According to DFT (r2SCAN), GeK$_{2}$O$_{9}$Si$_{3}$ in P6$_{3}$/m has a volume of 12.6 Å³ per atom.